Computed values

HSE06 on r²SCAN geometries run on amorphous indium gallium zinc oxide with an atomic ratio of In:Ga:Zn = 4:2:3, metal with the most spin at an O vacancy (charge +1) (remark: not checked against measurements; a learned potential made the glass; this method's Ga and In couplings were 30 to 70% too small in two measured radicals; the isotropic part lacks core polarization; such forms are almost never the stable ones; most sites may ionize in a larger cell) finished: isotropic ¹¹⁵In hyperfine coupling (mean over 10 sites where that is In) = 3065 MHz, isotropic ¹¹⁵In hyperfine coupling (lowest of 10 sites where that is In) = 1404 MHz, isotropic ¹¹⁵In hyperfine coupling (highest of 10 sites where that is In) = 6028 MHz, scatter (1σ) of the isotropic ¹¹⁵In hyperfine coupling (over 10 sites where that is In) = 1286 MHz
LAK on r²SCAN geometries run on amorphous In-Ga-O with In:Ga = 1:2, In atom (neighbours O at 2.06, 2.10, 2.31 and 2.32 Å; nearest metal Ga at 3.06 Å; 2.08 Å from the defect) at an O vacancy (charge +1; the missing O was bonded to 2 In and 1 Ga; nearest metals Ga at 1.9 Å, In at 2.1 Å, In at 2.4 Å, Ga at 3.0 Å and Ga at 3.4 Å) (remark: not checked against measurements; a learned potential made the glass; the isotropic part lacks core polarization; this form is never the stable one in HSE06) finished: isotropic ¹¹⁵In hyperfine coupling = 1788 MHz, principal ¹¹⁵In hyperfine value (smallest in size) = 1735 MHz, principal ¹¹⁵In hyperfine value (middle in size) = 1739 MHz, principal ¹¹⁵In hyperfine value (largest in size) = 1891 MHz
DFT-r2SCAN run on amorphous InGaZnO4 (cooled at 3 K/ps), In atom (neighbours O at 2.04, 2.06, 2.13, 2.17 and 2.27 Å; nearest metal Zn at 3.05 Å; 3.22 Å from the defect) at an O vacancy (charge +1; the missing O was bonded to 1 In and 2 Ga; nearest metals Ga at 1.8 Å, Ga at 2.0 Å, In at 2.5 Å, In at 3.2 Å and Ga at 3.7 Å) (remark: not checked against measurements; a learned potential made the glass; this method's Ga and In couplings were 30 to 70% too small in two measured radicals; the isotropic part lacks core polarization; this form is never the stable one in HSE06) finished: isotropic ¹¹⁵In hyperfine coupling = -38.1 MHz, principal ¹¹⁵In hyperfine value (smallest in size) = -36.7 MHz, principal ¹¹⁵In hyperfine value (middle in size) = -37.3 MHz, principal ¹¹⁵In hyperfine value (largest in size) = -40.1 MHz
HSE06 on r²SCAN geometries run on amorphous indium gallium zinc oxide with an atomic ratio of In:Ga:Zn = 2:1:1, In atom (neighbours O at 2.10, 2.13, 2.15, 2.22 and 2.23 Å; nearest metal Ga at 2.99 Å; 4.42 Å from the defect) at an O vacancy (charge +1; the missing O was bonded to 3 In; nearest metals In at 1.8 Å, In at 2.1 Å, In at 2.3 Å, In at 3.1 Å and Ga at 3.3 Å) (remark: not checked against measurements; a learned potential made the glass; it may ionize in a larger cell; this method's Ga and In couplings were 30 to 70% too small in two measured radicals; the isotropic part lacks core polarization; this form is never the stable one in HSE06) finished: isotropic ¹¹⁵In hyperfine coupling = 324 MHz, principal ¹¹⁵In hyperfine value (smallest in size) = 316 MHz, principal ¹¹⁵In hyperfine value (middle in size) = 316 MHz, principal ¹¹⁵In hyperfine value (largest in size) = 338 MHz
LAK on r²SCAN geometries run on amorphous indium gallium zinc oxide with an atomic ratio of In:Ga:Zn = 1:1:2, metal with the most spin at an O vacancy holding one H (charge 0; with one electron trapped on metals) (remark: not checked against measurements; a learned potential made the glass; the isotropic part lacks core polarization; such forms are almost never the stable ones; most sites may ionize in a larger cell) finished: isotropic ¹¹⁵In hyperfine coupling (mean over 9 sites where that is In) = 4050 MHz, isotropic ¹¹⁵In hyperfine coupling (lowest of 9 sites where that is In) = 1980 MHz, isotropic ¹¹⁵In hyperfine coupling (highest of 9 sites where that is In) = 6236 MHz, scatter (1σ) of the isotropic ¹¹⁵In hyperfine coupling (over 9 sites where that is In) = 1637 MHz
LAK on r²SCAN geometries run on amorphous In-Ga-O with In:Ga = 3:1, In atom (neighbours O at 2.08, 2.11, 2.16, 2.17 and 2.30 Å; nearest metal In at 3.33 Å; 2.34 Å from the defect) at an O vacancy (charge +1; the missing O was bonded to 3 In; nearest metals In at 2.1 Å, In at 2.3 Å, In at 2.4 Å, In at 2.8 Å and Ga at 3.7 Å) (remark: not checked against measurements; a learned potential made the glass; it may ionize in a larger cell; the isotropic part lacks core polarization; this form is never the stable one in HSE06) finished: isotropic ¹¹⁵In hyperfine coupling = 577 MHz, principal ¹¹⁵In hyperfine value (smallest in size) = 549 MHz, principal ¹¹⁵In hyperfine value (middle in size) = 554 MHz, principal ¹¹⁵In hyperfine value (largest in size) = 627 MHz
DFT-r2SCAN run on amorphous In-Zn-O with In:Zn = 1:5, In atom (neighbours O at 2.05, 2.06, 2.10, 2.22 and 2.42 Å; nearest metal Zn at 2.92 Å; 4.22 Å from the defect) at interstitial H (charge 0; as H on metal; nearest metals Zn at 1.7 Å, Zn at 1.7 Å, Zn at 2.4 Å, Zn at 2.5 Å and Zn at 2.9 Å) (remark: a learned potential made the glass; the structure isn't a minimum in HSE06; this method's Ga and In couplings were 30 to 70% too small in two measured radicals; the isotropic part lacks core polarization; this form is never the stable one in HSE06) finished: isotropic ¹¹⁵In hyperfine coupling = -30.3 MHz, principal ¹¹⁵In hyperfine value (smallest in size) = -26.7 MHz, principal ¹¹⁵In hyperfine value (middle in size) = -32.0 MHz, principal ¹¹⁵In hyperfine value (largest in size) = -32.1 MHz
HSE06 on r²SCAN geometries run on amorphous indium gallium zinc oxide with an atomic ratio of In:Ga:Zn = 3:1:1, In atom (neighbours O at 2.12, 2.13, 2.19, 2.22 and 2.26 Å; nearest metal Ga at 2.98 Å; 2.14 Å from the defect) at an O vacancy (charge +1; the missing O was bonded to 3 In; nearest metals In at 2.1 Å, In at 2.1 Å, In at 2.1 Å, Ga at 3.5 Å and In at 3.8 Å) (remark: not checked against measurements; a learned potential made the glass; this method's Ga and In couplings were 30 to 70% too small in two measured radicals; the isotropic part lacks core polarization; this form is never the stable one in HSE06) finished: isotropic ¹¹⁵In hyperfine coupling = 783 MHz, principal ¹¹⁵In hyperfine value (smallest in size) = 751 MHz, principal ¹¹⁵In hyperfine value (middle in size) = 754 MHz, principal ¹¹⁵In hyperfine value (largest in size) = 845 MHz
DFT-r2SCAN run on amorphous In-Ga-O with In:Ga = 1:5, In atom (neighbours O at 2.08, 2.12, 2.14, 2.23 and 2.25 Å; nearest metal Ga at 3.09 Å; 5.1 Å from the defect) at an O vacancy (charge +1; the missing O was bonded to 3 Ga; nearest metals Ga at 1.8 Å, Ga at 2.2 Å, Ga at 2.2 Å, Ga at 2.7 Å and Ga at 3.4 Å) (remark: not checked against measurements; a learned potential made the glass; this method's Ga and In couplings were 30 to 70% too small in two measured radicals; the isotropic part lacks core polarization; this form is never the stable one in HSE06) finished: isotropic ¹¹⁵In hyperfine coupling = 86.9 MHz, principal ¹¹⁵In hyperfine value (smallest in size) = 85.5 MHz, principal ¹¹⁵In hyperfine value (middle in size) = 85.8 MHz, principal ¹¹⁵In hyperfine value (largest in size) = 89.4 MHz
HSE06 on r²SCAN geometries run on amorphous indium gallium zinc oxide with an atomic ratio of In:Ga:Zn = 4:1:1, In atom (neighbours O at 2.16, 2.18, 2.25, 2.26 and 2.29 Å; nearest metal Ga at 3.03 Å; 1.85 Å from the defect) with the most spin in its sphere at an O vacancy (charge +1; the missing O was bonded to 2 In and 1 Ga; nearest metals In at 1.9 Å, In at 2.0 Å, Ga at 2.8 Å, In at 3.2 Å and In at 4.0 Å) (remark: not checked against measurements; a learned potential made the glass; it may ionize in a larger cell; this method's Ga and In couplings were 30 to 70% too small in two measured radicals; the isotropic part lacks core polarization; this form is never the stable one in HSE06) finished: isotropic ¹¹⁵In hyperfine coupling = 2510 MHz, principal ¹¹⁵In hyperfine value (smallest in size) = 2452 MHz, principal ¹¹⁵In hyperfine value (middle in size) = 2458 MHz, principal ¹¹⁵In hyperfine value (largest in size) = 2620 MHz
DFT-r2SCAN run on amorphous indium gallium zinc oxide with an atomic ratio of In:Ga:Zn = 1:2:1, In atom (neighbours O at 2.05, 2.24, 2.26, 2.29 and 2.57 Å; nearest metal Ga at 2.90 Å; 1.96 Å from the defect) with the most spin in its sphere at an O vacancy (charge +1; the missing O was bonded to 3 In; nearest metals In at 2.0 Å, In at 2.2 Å, In at 2.8 Å, Ga at 3.3 Å and Ga at 3.9 Å) (remark: not checked against measurements; a learned potential made the glass; this method's Ga and In couplings were 30 to 70% too small in two measured radicals; the isotropic part lacks core polarization; this form is never the stable one in HSE06) finished: isotropic ¹¹⁵In hyperfine coupling = 2895 MHz, principal ¹¹⁵In hyperfine value (smallest in size) = 2831 MHz, principal ¹¹⁵In hyperfine value (middle in size) = 2837 MHz, principal ¹¹⁵In hyperfine value (largest in size) = 3018 MHz
LAK on r²SCAN geometries run on amorphous In-Ga-O with In:Ga = 1:1, In atom (neighbours O at 2.07, 2.14, 2.19, 2.23, 2.25 and 2.51 Å; nearest metal Ga at 2.98 Å; 4.07 Å from the defect) at an O vacancy (charge +1; the missing O was bonded to 1 In and 2 Ga; nearest metals Ga at 1.7 Å, Ga at 2.0 Å, In at 2.3 Å, In at 3.5 Å and In at 3.5 Å) (remark: not checked against measurements; a learned potential made the glass; the isotropic part lacks core polarization; this form is never the stable one in HSE06) finished: isotropic ¹¹⁵In hyperfine coupling = 100 MHz, principal ¹¹⁵In hyperfine value (smallest in size) = 97.0 MHz, principal ¹¹⁵In hyperfine value (middle in size) = 97.0 MHz, principal ¹¹⁵In hyperfine value (largest in size) = 107 MHz